Calculated properties

According to r2SCAN+rVV10, the reaction O-Mg(C5H5)* + O3 → O-Mg(C5H5O3)* (oxidant's insertion; following O-H* + MgCp2 → O-Mg(C5H5)* + CpH; the grafted Mg is bonded to one O and one OH of the surface) on α-cristobalite SiO₂(101) with 4.9 Q3 silanols (single Si-OH) per nm² (1.63 nm² simulation cell) (remark: other bonds change too; the saddle covers only part of the step; the saddle may be that of another motion) has a Bader charge of the reacting Mg atom at the transition state of 1.77 e.
According to HSE06 hybrid DFT, fluorine at an interstitial site paired with substitutional sulfur in c-silicon (charge 0, spin 1/2, about Cs symmetry, nucleus: Si with 1 F at 1.62 Å and 3 Si at 2.32 to 2.33 Å, 4.42 Å from the atom with the most spin) (remark: probably depends on the cell's size; sensitive to the k-mesh; the isotropic part lacks core polarization) has a ²⁹Si isotropic hyperfine coupling constant of -18.6 MHz and an anisotropic part b of the silicon-29 hyperfine interaction (where A∥ = a + 2b) of -1.58 MHz.
At the PBEsol + defect scattering theory level, an additional atom of zinc in cobalt disilicide [Fm3̄m, No. 225] (having replaced one Co by kick-out, that Co pushed off its site) (remark: not checked against measurements; less reliable, as a host atom has left its site) shows a residual resistivity increase per at.% of defects, dilute limit of 13.2 μΩ cm per at.%.
At the PBEsol ΔSCF on r2SCAN+rVV10 geometries level, an F atom (bonded to Hf of the surface) of intact adsorbed ClF3 on F-terminated m-HfO₂(1̄11) (18.3 F nm⁻²) (areal coverage of 0.76 per square nanometer) (remark: not checked against measurements; the surface is metastable, as it has a lower form; partly dissociated, with a bond stretched by over 18%; a bond of the surface opens) shows a F 1s CLS (ref. F bonded to Cl in ClF₃ gas, heavy-neighbour distance 1.71 Å) of -0.83 eV.
At the r2SCAN on r2SCAN+rVV10 geometries level, a surface Ta atom (bonded to 3 N, and to O and C of the adsorbate; level with the adsorbate-free surface's top heavy atom; Ta-N 2.22 to 2.26 Å, Ta-adsorbate O 2.22 Å, Ta-adsorbate C 2.25 Å) beside reacted acetic acid (split into C2H3O (on Ta), O (on Ta) and H (on Ta)) on bare θ-TaN(0001), ending in Ta (coverage 1.12 per nm²) (remark: the surface is metastable, as it has a lower form; other products may be lower) shows a ground-state partial charge on Ta from Bader analysis of 1.08 e and an atoms-in-molecules (AIM) charge on Ta with the core vacancy present and its charge counted of 0.51 e.
According to PBEsol at r2SCAN's lattice, a gallium monovacancy paired with a boron atom occupying a gallium lattice site in wurtzite gallium(III) nitride [P6₃mc, No. 186] (charge 0, C1 symmetry, local vibrational mode: the highest of 6) (remark: the ground state's spin is unsure) has a harmonic wavenumber ν̃ of 816 cm-1.
At the HSE06 ΔSCF level, an N atom (bonded to 4 Si at 1.82 to 1.99 Å; 4.8 Å from the defect's centre; 3.6 Å into the amorphous Si3N4 from the interface at the metal face (0001) of Al0.25Ga0.75N) at an N vacancy (charge +3; 1.2 Å into the amorphous Si3N4 from the interface at the metal face (0001) of Al0.25Ga0.75N) in a stack of Al₀.₂₅Ga₀.₇₅N/Si₃N₄ heterostructure formed on the polar surfaces of Al₀.₂₅Ga₀.₇₅N (remark: atoms' shifts narrowly missed their lab check; one small model of the interface) shows a ΔBE (N 1s, same atom, with defect minus without) of 2.28 eV.
At the r2SCAN+rVV10 level, the reaction Sb(CH3)3(g) → Sb(CH3)2* + CH3* (dissociative adsorption) at two atoms of one trimer (bare As and bare As) on clean GaAs(111)B(2×2) slab (1.66 nm² simulation cell) (remark: this method missed its lab check on barriers; a lower path may exist; other bonds change too) shows an activation energy of the reverse reaction of 1.48 eV.
According to G0W0@ωB97X-D3(BJ)//ωB97X-D3(BJ), gaseous TiCp(NH2) (name: amido(cyclopentadienyl)titanium) (remark: not checked against measurements) has a negative of the energy of occupied level 13 relative to vacuum, counted from the highest, degenerate levels grouped of 22.5 eV, a negative of the energy of occupied level 14 relative to vacuum, counted from the highest, degenerate levels grouped of 24.8 eV and a negative of the energy of occupied level 15 relative to vacuum, counted from the highest, degenerate levels grouped of 26.9 eV.
At the r2SCAN+rVV10 level, a gain peak (mostly the symmetric C-H stretch of CH3 bonded to C) in the infrared difference spectrum (after less before, reacting groups only, field normal to the surface, 20 cm-1 line width) of the step Ru(dmbd)(CO)3 → Ru(dmbd)(CO)2* + CO* (dmbd = 2,3-dimethylbutadiene) on bare Al(111) (1.1 nm² cell) (remark: such values missed their lab check in r2SCAN+rVV10; the product may have lower forms) shows a band position (harmonic approximation) of 3010 cm-1.
At the r2SCAN meta-GGA level, a germanium atom occupying an aluminum lattice site paired with a beryllium atom occupying an aluminum lattice site in wurtzite aluminum nitride [P6₃mc, No. 186] (lowest-energy configuration for each charge state) (remark: not checked against measurements) shows a relaxation volume at charge +1, Fermi level at the top of the valence band of -1.4 Å3, a V_rel (q = +1, EF = CBM) of 5.4 Å3, a formation energy shift per percent of tensile biaxial (001) strain, q = +1, at EF = EV of 160 meV/%, a strain derivative of the defect formation energy for uniaxial stress along [100] (tensile strain positive), charge state +1, EF at the VBM, minimum over defect orientations of 54 meV/% and a max. dE_f/dε over orientations (uniaxial stress ∥ [100], tensile ε > 0, q = +1, EF = E_VBM) of 60 meV/%.
At the harmonic transition-state theory on RPBE//rev-vdW-DF2 level, Al(CH₃)₂F* → Al(CH₃)F* + CH₃* on aluminum-terminated D0₂₃-phase ZrAl₃(110) shows a log10 of the forward rate constant in s⁻¹ at 200 °C of 12.8, a log10 of the forward rate constant in s⁻¹ at 300 °C of 12.8, a log10 of the forward rate constant in s⁻¹ at 400 °C of 12.8, a base-10 logarithm of the per-site reverse rate constant in s⁻¹ at 300 °C and unit coverages of 10.1 and a log10 of the reactive sticking coefficient at 300 °C of -0.1.
According to transition-state theory on RPBE with PBEsol's prefactor, an isolated C adatom on Pd(100) (remark: the same calculation in r2SCAN+rVV10 missed its lab check on barriers; the saddle lies beneath the surface; the program warned about an electronic state; the slab's magnetism may be an artefact) has a site-to-site jump frequency per path along the easiest direction at 25 °C of 3.6e-05 s⁻¹, a site-to-site jump frequency per path along the easiest direction at 100 °C of 0.11 s⁻¹, a site-to-site jump frequency per path along the easiest direction at 250 °C of 1100 s⁻¹ and a site-to-site jump frequency per path along the easiest direction at 400 °C of 170000 s⁻¹.
According to HSE06 hybrid DFT, an oxygen monovacancy paired with a strontium atom occupying a zirconium lattice site in monoclinic zirconium oxide [P2₁/c, No. 14] (charge +1, spin 1/2, on the O site with 3 Zr at a mean 2.09 Å, about C1 symmetry, nucleus: O with 3 Zr at 2.17 to 2.34 Å and 1 O at 2.24 Å, with the most spin) (remark: this charge is never the stable one) has a Fermi contact hyperfine coupling a_iso of ¹⁷O of -43.0 MHz, an axial component of the ¹⁷O hyperfine tensor, (A∥ − A_iso)/2 of -113 MHz, a ¹⁷O CQ of -13.1 MHz, an EFG asymmetry parameter η of 0.22, a Voronoi spin population of the atom of 0.743 electrons and a Ns↑ − Ns↓ in the atom's PAW sphere of 0.011 electrons.
At the r2SCAN+rVV10 level, (Sr, Zr) co-substituted perovskite BaTiO₃ (4 Sr on Ba sites and 4 Zr on Ti sites per 8 formula units) (single SQS, zero stress, space group P1, pseudocubic axes with a ≤ b ≤ c) (remark: not checked against measurements; the cell is polar, so this may be a frozen ferroelectric's response; includes local shifts around the defects) shows an ionic polarization calculated from formal charges of 13.0 μC/cm2.
According to r2SCAN+rVV10, the etch step HF(g) → F (on 2 Ni) + H (on 2 Ni) (HF breaking its H-F bond) on bare Ni(100) surface (in-plane supercell area: 0.96 nm2) has a F-H separation at the saddle point (bond broken in the reaction) of 1.16 angstrom and a lower bound on the magnitude of the transition-state imaginary frequency of 876 cm-1.
According to RPBE on r2SCAN geometries, iron diffusing by the vacancy mechanism in purple gold [Fm3̄m, No. 225] (Al-substitutional, in a pair with V_Al, rich limits at Δμi = 0 or zero vacancy formation energy, whichever is reached first, without other compounds) (remark: the same calculation in r2SCAN missed its lab check; a lower path may be missing; diffusion in real samples may be far faster) has a Q with thermal equilibrium vacancies (Au-rich limit) of 1.60 eV and a Q with thermal equilibrium vacancies (Al-rich limit) of 2.22 eV.
At the HSE06 hybrid DFT level, an iron atom occupying a germanium lattice site in argutite (germanium oxide) (charge +1, spin 3/2, about D2h symmetry, nucleus: Ge with 6 O at 1.87 to 1.97 Å, 3.47 Å from the atom with the most spin, mean of 4 alike) (remark: the sign means little, as η is near 1) shows an e²qQ/h of ⁷³Ge of -22.5 MHz and an EFG asymmetry parameter η of 0.91.
According to harmonic transition-state theory on rev-vdW-DF2, the reaction MoO2NBr* → MoO2Br* + N* on Mo/N-terminated β-Mo2N(001) (remark: this method missed its lab check on barriers) has a log10 of the forward rate constant in s⁻¹ at 200 °C of 3.4, a log10 of the forward rate constant in s⁻¹ at 300 °C of 5.1, a log10 of the forward rate constant in s⁻¹ at 400 °C of 6.3 and a base-10 logarithm of the per-site reverse rate constant in s⁻¹ at 300 °C and unit coverages of 2.0.
At the rev-vdW-DF2 level, the reaction MoCl5* → MoCl4* + Cl* on Si-terminated Mo3Si(110) precovered with 14.8 H per nm² (1.35 nm² cell) (remark: this method missed its lab check on clean surfaces' barriers; the layer rearranges into a higher form than its reference, and a lower one may exist; a lower path, on which other bonds change too, may exist; any barrier to entering the layer is left out) shows an Ea,app (from the gas-phase reactant) of -2.85 eV.
At the r2SCAN on HSE06 geometries level, interstitial oxygen paired with a gallium atom occupying an aluminum lattice site in α-aluminium oxide [R3̄c, No. 167] (charge +1, spin 1/2, about C1 symmetry, nucleus: Ga with 5 O at 1.82 to 2.07 Å, part of the defect, 2.5 Å from the atom with the most spin) (remark: the isotropic part lacks core polarization; in a test radical the isotropic part was over 25% off the all-electron value) shows an A_iso(⁶⁹Ga) of -10.8 MHz and a b(⁶⁹Ga) (axial hf term, A∥ = a + 2b) of -0.74 MHz.
At the r2SCAN+rVV10 level, the etch step CH3F(g) → CH3 (on 1 O) + F (on 2 Sr), with the surface's Ti-O parted (CH3F breaking its C-F bond) on clean tetragonal SrTiO₃(001) with SrO as the outermost layer (in-plane supercell area: 1.21 nm2) (remark: not checked against measurements) shows an initial-state adsorption energy E_ads (negative values indicate binding) of -0.45 eV and a reaction energy referenced to the separated reactants of -1.71 eV.
At the HSE06-D3(BJ)//r2SCAN+rVV10 level, the ligand transfer F* + GaCl3 → Cl* + GaFCl2, which hands Cl to a top Hf atom (originally bonded to 6 F) on (100)-oriented HfF₄ surface (in-plane supercell area: 1.52 nm2) (remark: not checked against measurements) shows an initial-state adsorption energy E_ads (negative values indicate binding) of -1.26 eV, a reaction energy ΔE = E(separated products) − E(separated reactants) of 0.57 eV, a reaction energy from the separated reactants to the adsorbed products, before desorption of -0.89 eV and an energy change on desorption of the gaseous product of 1.47 eV.
According to PW6B95-D3(BJ)//ωB97X-D3(BJ), the gas-phase ligand exchange Ir(hfac)(CO)2 + Zn(C2H5)2 → Ir(C2H5)(CO)2 + Zn(C2H5)(hfac) (hfac: hexafluoroacetylacetonate) (remark: not checked against measurements) has a ΔH of reaction at 298 K of 8.1 kJ/mol.